Simulation summary

At the GGA-PBEsol level, AlNbRu2Co2 (Imm2) shows an average DOS within approximately ±0.2 eV of the Fermi level of 1.002 states/eV per atom.
At the HSE level, intermetallic Ti₃MoAl₂ (P-3m1) (-0.75% uniaxial strain parallel to [0001]) (remark: doubtful: the average over energy may be far from the value at the Fermi level itself, and can even change the other way) shows an average DOS within approximately ±0.2 eV of the Fermi level of 0.214 states/eV per atom.